Calculated properties

Formula; Method; Remark; Binding energy of the free neutral atom to the sheet (positive if bound) [eV]
adatom of Ni on the Se face of free-standing Janus 2H-WSSe monolayer; HSE06; not checked against measurements; 1.24
Re interstitial impurity inside a free-standing trigonal-prismatic (2H) WSe2 monolayer; HSE06; "the same atoms are lower as another defect; not checked against measurements"; 0.85
Zr_ad on free-standing ML 2H-MoTe2; r²SCAN+rVV10; "the same atoms are lower as another defect; not checked against measurements"; 2.16
Sn adatom defect in free-standing monolayer InSe; r²SCAN+rVV10; not checked against measurements; 1.24